Computed values

Within HSE06 hybrid DFT, tetragonal AgAl$_3$As$_2$Te$_2$ (#115) is found to have a N$_v$*K* for holes (HSE06) of 2.3, a smallest eigenvalue of the HSE06 hole effective mass tensor of 0.47 m₀, a maximum effective mass of holes over all directions with the HSE06 hybrid functional of 3.26 m₀, a smallest HSE06 direct gap between the top two valence bands near the band edge of 0.13 eV, an assured hole complexity factor calculated with the HSE06 hybrid functional of 0.9 and an assured hole density-of-states effective mass (HSE06) of 0.55 m₀.
monoclinic ordered CuAlTe$_{1.5}$Se$_{0.5}$ (#5) was studied in HSE06 hybrid DFT, where its N$_v$*K* for holes (HSE06) equals 1.0, its smallest eigenvalue of the HSE06 hole effective mass tensor equals 0.36 m₀, its maximum effective mass of holes over all directions with the HSE06 hybrid functional equals 0.84 m₀, its smallest HSE06 direct gap between the top two valence bands near the band edge equals 0.06 eV, its assured hole complexity factor calculated with the HSE06 hybrid functional equals 1.0 and its assured hole density-of-states effective mass (HSE06) equals 0.53 m₀.
LuAlO$_3$ perovskite was studied in HSE06 hybrid DFT, where its N$_v$*K* for holes (HSE06) equals 0.9, its smallest eigenvalue of the HSE06 hole effective mass tensor equals 1.47 m₀, its maximum effective mass of holes over all directions with the HSE06 hybrid functional equals 3.65 m₀, its smallest HSE06 direct gap between the top two valence bands near the band edge equals 0.05 eV, its assured hole complexity factor calculated with the HSE06 hybrid functional equals 0.9 and its assured hole density-of-states effective mass (HSE06) equals 2.08 m₀.
Within HSE06 hybrid DFT, arsenopyrite-type RuSbTe (#14) is found to have a N$_v$*K* for holes (HSE06) of 1.8, a smallest eigenvalue of the HSE06 hole effective mass tensor of 0.59 m₀, a maximum effective mass of holes over all directions with the HSE06 hybrid functional of 0.76 m₀, a smallest HSE06 direct gap between the top two valence bands near the band edge of 0.06 eV, an assured hole complexity factor calculated with the HSE06 hybrid functional of 1.7 and an assured hole density-of-states effective mass (HSE06) of 0.94 m₀.
orthorhombic Ba$_2$ZnAs$_2$ (#72) was studied in HSE06 hybrid DFT, where its N$_v$*K* for holes (HSE06) equals 3.4, its smallest eigenvalue of the HSE06 hole effective mass tensor equals 0.39 m₀, its maximum effective mass of holes over all directions with the HSE06 hybrid functional equals 2.21 m₀, its smallest HSE06 direct gap between the top two valence bands near the band edge equals 0.04 eV, its assured hole complexity factor calculated with the HSE06 hybrid functional equals 2.8 and its assured hole density-of-states effective mass (HSE06) equals 1.38 m₀.
Within HSE06 hybrid DFT, monoclinic Ag$_2$SiS$_3$ (#14) is found to have a N$_v$*K* for holes (HSE06) of 1.6, a smallest eigenvalue of the HSE06 hole effective mass tensor of 1.38 m₀, a maximum effective mass of holes over all directions with the HSE06 hybrid functional of 2.67 m₀, a smallest HSE06 direct gap between the top two valence bands near the band edge of 0.01 eV, an assured hole complexity factor calculated with the HSE06 hybrid functional of 1.6 and an assured hole density-of-states effective mass (HSE06) of 2.73 m₀.
cubic ordered CdTe$_{0.75}$Se$_{0.25}$ (#215) was studied in HSE06 hybrid DFT, where its N$_v$*K* for holes (HSE06) equals 1.9, its smallest eigenvalue of the HSE06 hole effective mass tensor equals 0.57 m₀, its maximum effective mass of holes over all directions with the HSE06 hybrid functional equals 0.57 m₀, its smallest HSE06 direct gap between the top two valence bands near the band edge equals 0.00 eV, its assured hole complexity factor calculated with the HSE06 hybrid functional equals 1.9 and its assured hole density-of-states effective mass (HSE06) equals 0.86 m₀.